formula  symmetry  case  theory  result
In$_3$GaSe$_2$S$_2$  R3m  -  PBE+D3(BJ)  m$_e$* 0.14 mₑ
Al2CO  P-6m2  at 9 GPa  DFT (r2SCAN)  volume 9.9 A^3/atom